| Formula | Symmetry | System | Theory | Result |
|---|---|---|---|---|
| Nb2Ta3Hf2C7 | I4mm | +1% biaxial strain in the (001) plane | DFT-PBEsol | electronic DOS in a window of about ±0.4 eV centered on the Fermi energy 0.305 states/eV per atom; ΔE vs. the undeformed cell 5.228 meV per atom; half-trace of the in-plane stress tensor (compression negative) 7.272 GPa |
| Sn2NbHfTe8 | Cm | - | PBE+D3(BJ) | electronic DOS in a window of about ±0.4 eV centered on the Fermi energy 0.493 states/eV per atom |
| Ga3Al3N4As2 | Amm2 | on the lattice of Al3Ga3N4P2 | optB88-vdW | electronic DOS in a window of about ±0.4 eV centered on the Fermi energy 0.136 states/eV per atom |
| Ti5NbN6 | P-3m1 | - | rev-vdW-DF2 | electronic DOS in a window of about ±0.4 eV centered on the Fermi energy 0.444 states/eV per atom |